Compound & Space group & Theory & Result \\
\hline
AuCuLaSi2 & I-4m2 & DFT (r2SCAN) & ρ × λ (worst axis) 18.4 ×10⁻¹⁶ Ω m² \\
GeSnZr4 & P4/mcc & DFT (r2SCAN) & ρ × λ (worst axis) 31.9 ×10⁻¹⁶ Ω m² \\
AlSc2Si & Amm2 & DFT (r2SCAN) & ρ × λ (worst axis) 49.3 ×10⁻¹⁶ Ω m² \\
C2Sc2Zr & R-3m & DFT (r2SCAN) & ρ × λ (worst axis) 138 ×10⁻¹⁶ Ω m² \\
Au2In4Pd3 & C2/m & DFT (r2SCAN) & ρ × λ (worst axis) 18.4 ×10⁻¹⁶ Ω m² \\
Nb3Ti & P4/mmm & DFT (r2SCAN) & ρ × λ (worst axis) 6.49 ×10⁻¹⁶ Ω m² \\
Al2MgSc & Cmcm & DFT (r2SCAN) & ρ × λ (worst axis) 19.4 ×10⁻¹⁶ Ω m² \\
SrLa2Ga4 & Immm & DFT (r2SCAN) & ρ × λ (worst axis) 54.2 ×10⁻¹⁶ Ω m² \\
GePd8Sb2 & Immm & DFT (r2SCAN) & ρ × λ (worst axis) 24.5 ×10⁻¹⁶ Ω m² \\
Ca2GaNi4Si3 & P-4m2 & DFT (r2SCAN) & ρ × λ (worst axis) 18.3 ×10⁻¹⁶ Ω m² \\
As3LaRh4 & P4/mmm & DFT (r2SCAN) & ρ × λ (worst axis) 22.8 ×10⁻¹⁶ Ω m² \\
MnSe6Ti3 & R-3 & DFT (r2SCAN) & ρ × λ (worst axis) 169 ×10⁻¹⁶ Ω m²; spin polarization of the current -94 % \\